In$_{2}$Au$_{3}$PdCa$_{2}$ [No. 156] by hybrid DFT (HSE06) → density of states N(E) averaged over approximately E$_{F}$ ± 0.2 eV 0.381 states/eV per atom
NiIr$_{8}$ [No. 139], uniaxial strain ε = -0.75% along [100] by DFT (LDA) → density of states N(E) averaged over approximately E$_{F}$ ± 0.2 eV 1.079 states/eV per atom
Al$_{2}$NiCo$_{2}$Ru [No. 156] by r2SCAN+SOC → density of states N(E) averaged over approximately E$_{F}$ ± 0.2 eV 0.575 states/eV per atom, largest atomic spin magnetic moment 1.214 μB, maximum on-site orbital magnetic moment (absolute value) 0.058 μB
W$_{5}$Nb$_{4}$ [No. 139], +3.6% [110] uniaxial strain, lateral dimensions fixed by HSE03 → density of states N(E) averaged over approximately E$_{F}$ ± 0.2 eV 0.558 states/eV per atom
NbW7 [P4/mmm], at 8 GPa by DFT (LDA) → density of states N(E) averaged over approximately E$_{F}$ ± 0.2 eV 0.381 states/eV per atom
Zr$_{3}$SiO [No. 63] by SCAN+rVV10 → density of states N(E) averaged over approximately E$_{F}$ ± 0.2 eV 0.324 states/eV per atom
Ag$_{5}$Ni [No. 65] by AM05 → density of states N(E) averaged over approximately E$_{F}$ ± 0.2 eV 0.375 states/eV per atom
HfTi3Ge4 [Pmmm], on the lattice of HfTi3Si4 by DFT (LDA) → density of states N(E) averaged over approximately E$_{F}$ ± 0.2 eV 0.493 states/eV per atom
Re3Ir [Pm-3m], -1% biaxial strain in the (001) plane by DFT-PBEsol → density of states N(E) averaged over approximately E$_{F}$ ± 0.2 eV 0.736 states/eV per atom, average v$_{F}$ 5.548 10⁵ m/s, elastic strain energy 5.735 meV/atom, average in-plane stress (tensile positive) -6.435 GPa
tetragonal yttrium disilicide by WC → density of states N(E) averaged over approximately E$_{F}$ ± 0.2 eV 0.402 states/eV per atom
Pt$_{5}$Ni$_{2}$RuTi$_{2}$ [No. 123], at the lattice parameters of Ti$_{2}$RuNi$_{2}$Al$_{5}$ by DFT-PBEsol → density of states N(E) averaged over approximately E$_{F}$ ± 0.2 eV 1.381 states/eV per atom
MoNbSe2Te2 [P3m1] by BEEF-vdW → density of states N(E) averaged over approximately E$_{F}$ ± 0.2 eV 0.603 states/eV per atom